DFT results

Crystal & Symmetry & System & Functional & Remark & Result \\
\hline
La$_{3}$IrAu & Cmcm & - & HSE & doubtful: it includes the strain energy of another functional's geometry & formation enthalpy -0.75 eV/atom \\
Nb$_{5}$SnGe$_{2}$ & Fmmm & substitutional Ta impurity at the Nb site (site 2 of 3), 1 out of 20 & GGA-PBEsol & - & density of states within about 0.4 eV of the Fermi energy 0.456 states/eV per atom \\
CaBiO$_{3}$ & C2/c & neutral O-site vacancy (site 2 of 3), 40 atoms per supercell, pure elements as reference & r2SCAN+D3(BJ)-ATM & - & formation enthalpy 1.90 eV \\
RuAsP & P2/m & substitutional S impurity at the P site, 25% S doping & r²SCAN & - & cell parameter a 5.245 Å; b 3.020 Å; unit cell dimension c 6.035 Å; average of the 4 shortest interatomic distances from the doping site 2.448 Å; ΔV$_{atom}$/V$_{atom}$ 1.270 % \\
(010)-oriented Ba$_{2}$HgAsSb surface & P2$_{1}$/m & film 9.4 angstroms in thickness & GGA-PBEsol & - & EA 3.06 eV \\
(100)-oriented TiCo$_{4}$Ge$_{6}$ surface & I$\bar{4}$2m & film 9.1 angstroms in thickness & DFT-LDA & doubtful: it includes the strain energy of another functional's geometry & specific surface energy 2.26 J/m^2 \\
Nb4MoGe3 & C2/c & neutral Mo-on-Ge antisite (next to 2 Ge and 8 Nb), 32-atom cell & HSE & - & density of states within about 0.4 eV of the Fermi energy 0.446 states/eV per atom \\
(010)-oriented TiAlV$_{2}$C$_{4}$ surface & C2/m & film 4.4 angstroms in thickness & r²SCAN & doubtful: the cells may differ in a second way, such as a distortion that only some of them made, so their differences needn't come from the stated change & E$_{vac}$ − E$_{F}$ 4.58 eV \\